Simulation summary

linear response in PBEsol predicts that ScTi3N4 in I4/mmm has an electron-phonon coupling parameter λ_el-ph of 0.55.